DFT results

compound; space group; case; theory; theoretical band gap [eV]
AlAsIn3Sb3; Cm; -0.5% uniaxial strain parallel to [100]; B3PW91; 0.93
Br2LiRb; Immm; at 4.5 gigapascals; WC; 4.26
Ge5Sn3; Cm; under biaxial strain of +2% in the (001) plane; rSCAN; 0.00
Hg3Mg2Se3Te2; R3m; under biaxial strain of +1.5% in the (0001) plane; B3PW91; 0.33